K₂Ca₂PAs [No. 99] by r2SCANh -> theoretical bandgap 2.44 eV
MgSi₂O₅ [No. 63] by DFT-HSE06 -> theoretical smallest valence-to-conduction band gap at the same k-point 6.832 eV, direction-averaged hole mass mh (harmonic mean) 2.685 m₀
Sn₂OFBr [No. 67], sheared by +1.8% between the [010] and [001] axes by SevenNet-l3i5 (machine-learned potential) -> E(ε) − E(0) -1.023 meV atom⁻¹, shear stress component -0.111 GPa
CoRhAs2 [Pmn21] by r2SCAN+rVV10 -> cell volume per atom 14.3 Å3/atom